Formula & System & Theory & Remark & Result \\
\hline
amorphous SiO2 with 4.1 OH per nm² & etch step (*O)2SiF2 + HF(g) + NH3(g) → (*O)SiF3 + *OH + NH3(g) (HF breaking the Si-O back bond, with NH3 as the proton's relay; once the site has reacted with 1 HF), at a site where one Si atom starts bonded to F at 1.57, F at 1.57, O at 1.61, O at 1.61 Å, 1.45 nm² cell & HSE06-D3(BJ)//r²SCAN+rVV10 & not checked against measurements; a better way to the gas may need less; one patch of a glass that a learned potential made; one site of one small amorphous model; the surface is metastable, as it has a lower form & desorption energy of the volatile product 0.73 eV \\
β-Si$_3$N$_4$(0001) surface with 6.0 OH groups and 6.0 NH groups per nm² & etch step (*N)Si(OH)3 + H2O(g) → *NH + Si(OH)4(g) (H2O breaking the last Si-N back bond, with a neighbouring group of the surface as the proton's relay; once the site has reacted with 2 H2O), 1.50 nm² cell & HSE06-D3(BJ)//r²SCAN+rVV10 with a ωB97M-V cluster correction & not checked against measurements; a better way to the gas may need less; the reference surface relaxed to a lower form; the surface is metastable, as it has a lower form & desorption energy E$_{des}$ of the volatile product 1.05 eV \\
Ge(100)-(2×1) with one SH and one H on each dimer, all SH on the same side of the dimer row & etch step (*Ge)2(*GeH)Ge(SH) + HF(g) + HF(g) → (*Ge)(*GeH)GeF(SH) + *GeH + HF(g) (HF breaking the Ge-Ge back bond, with a second HF as the proton's relay), at a site where one Ge atom starts bonded to S at 2.26, Ge at 2.45, Ge at 2.46, Ge at 2.50 Å, 1.28 nm² cell & r²SCAN+rVV10 & not checked against measurements; a better way to the gas may need less & desorption energy of the volatile product 0.52 eV \\
H/Si(001)-(2×1) with ε∥ = −1.5% & reaction H* + H* → H2(g) (recombinative desorption; both atoms leave one Si atom) with both atoms from the first of two neighbouring top atoms that aren't dimerised (SiH-H and SiH-H), 2.29 nm² cell & ωB97M-V//r²SCAN+rVV10 with a CCSD(T) cluster correction & not checked against measurements; includes a rearrangement after desorption & desorption energy of the gas-phase product -0.26 eV \\